When I2Pb2Se (space group No. 166) is calculated with r2SCAN+rVV10, the volume per atom is 36 A^3/atom.
When double perovskite Ba2GdO6Ta (space group No. 87) is calculated with HSE, the theoretical minimum vertical gap between the valence and conduction bands is 5.04 eV.
We ran the study of a defect (r2SCAN, along one configuration coordinate) on a P-on-S substitution in LaNaO8S2 (space group No. 2) and found that its Huang-Rhys factor of the defect is 21.2 and its width of the acceptor-related luminescence band at room temperature is 0.851 eV.
When interstitial F in V3SiC2 (space group P63/mmc) is calculated with r²SCAN, the interstitial fluorine binding energy is 0.94 eV, the lattice volume expansion due to a single fluorine interstitial is 12.0 Å3 and the change in total magnetic moment of the cell on adding one F atom is 5.74 μ_B.
When K2O8Pt3 (space group No. 12) is calculated with r²SCAN, the volume per atom is 15 A^3/atom.
We ran r2SCAN+rVV10 on stannite Cu2CdSnS4 (space group I-42m) and found that its shear modulus μ is 25 GPa and its Young's modulus is 67 GPa.
When the (210) surface of NaPd3B (space group Pm-3m) is calculated with r²SCAN, the γ_surf is 1.4 J m-2.
When Mg3Rh2Hg (space group P4/mmm) is calculated with r²SCAN, the volume per atom is 16 A^3/atom.